| compound | case | theory | remark | removal energy at the easiest site found, with any ligands taken from the surface [eV] |
|---|---|---|---|---|
| Ge(110) surface with each top-layer Ge bonded to one H, after 26.5 O/nm² are adsorbed | removal of one surface atom as GeO(g), in-plane supercell area: 1.36 nm2 | r2SCAN+rVV10 | not checked against measurements; a rebuilt layer, which a real surface needn't reach; an upper bound | 2.91 |